First-principles data

formula; system; functional; remark; ε(+1/-1) − E_VBM, 4H-SiC [eV]
near-interfacial Si DB (three back bonds to C) with added O in a stack of SiO₂ on {0001}-oriented 4H-SiC; Si-face (0001) 4H-SiC under study at interface 1 with SiO₂, defect depth 0.8 Å in the 4H-SiC; TASK; "one site in one model; one charge is only metastable; a lower structure may be missing; the passivant also bonds to other atoms; the defect moves or rebonds away from this site; the same calculation in HSE06 missed its lab check"; -0.06